First-principles data

c-boron nitride, Si–vacancy pair moving on the B sublattice, path: the lowest for long-range travel, charge -2
functional: DFT-r2SCAN
remark: not checked against measurements
migration energy barrier: 3.82 eV
migration volume ΔVm = ∂Em/∂P: 0.9 Å^3
strain derivative of the migration barrier for biaxial strain in the (001) plane (tensile positive), minimum over orientations: -129 meV/%
biaxial strain sensitivity of the activation energy for migration, (001) plane, tension positive, signed maximum over orientations: 137 meV/%
smallest signed change in migration barrier per unit tensile strain over all orientations, uniaxial stress along [110]: -70 meV/%
(∂Em/∂ε)_max over orientations, uniaxial stress along [110], tension positive: 69 meV/%

β-trisilicon tetranitride, Y substitutional on Si, net magnetization 1 μB (q = -2), 0 μB (q = -3), metastable geometry for q = -2
functional: DFT-r2SCAN
remark: one charge is never the lowest (negative U); such values missed their lab check
relaxation energy in charge state -2, from the equilibrium geometry of charge state -3: 1.93 eV
Huang–Rhys S of the final charge state -2 after a vertical transition at the geometry of charge state -3: 43
ħω_eff, charge state q = -2, along the -2/-3 configuration coordinate: 41 meV
relaxation energy in charge state -3, from the equilibrium geometry of charge state -2: 1.57 eV
Huang–Rhys S of the final charge state -3 after a vertical transition at the geometry of charge state -2: 38
ħω_eff, charge state q = -3, along the -2/-3 configuration coordinate: 38 meV